DFT results

transition-state theory on r²SCAN+rVV10 run on TiSi2O6 in the amorphous state, one Kr atom, at one cell's bottleneck, in a ring of 2 Ti, 4 Si and 6 O atoms, centred 2.2 Å from the nearest atom of the undisturbed glass, closest contact Kr to O 2.73 Å (remark: not checked against measurements; a learned potential made the glass; bonds of the glass change; uncertain by an order of magnitude or more; a real film may be far more permeable) finished: log_10 of the 25 °C dilute-gas permeability through that cell, expressed in mol s⁻¹ m⁻¹ Pa⁻¹ = -43.5, log_10 of the 200 °C dilute-gas permeability through that cell, expressed in mol s⁻¹ m⁻¹ Pa⁻¹ = -32.8, log_10 of the 400 °C dilute-gas permeability through that cell, expressed in mol s⁻¹ m⁻¹ Pa⁻¹ = -27.4, log_10 of the 900 °C dilute-gas permeability through that cell, expressed in mol s⁻¹ m⁻¹ Pa⁻¹ = -21.9
DD-PBE0 on HSE06 geometries run on HfZrO4 in Pc, monoclinic, F_O-F_O pair, polar orthorhombic phase, Hf and Zr in alternate (001) planes, charge +1, spin 1/2, on the O site with 1 Hf and 2 Zr at a mean 2.11 Å and the O site with 2 Hf and 1 Zr at a mean 2.11 Å, about C1 symmetry, nucleus: Zr with 5 O at 2.13 to 2.22 Å and 2 F at 2.18 to 2.33 Å, with the most spin (remark: this charge is never the stable one) finished: site spin magnetisation (Voronoi-cell integration) = 0.516 electrons